First-principles data

Compound, Theory, Distance to the nearest Ta atom (at the easiest hop's saddle) [Å], Height above the clean surface's outermost atom (at the easiest hop's saddle) [Å], Bader charge (at the easiest hop's saddle) [e], Magnitude of its Hirshfeld spin moment (at the easiest hop's saddle) [μB]
single boron atom on the (110) face of tantalum, r²SCAN+rVV10, 2.11, -0.26, -1.43, 0.00